crystal; space group; case; functional; defect formation energy [eV]
GaCa3N; Pm-3m, No. 221; neutral Vac_N center, 35-atom host supercell, chemical potentials taken from the elemental phases; r2SCAN; 1.84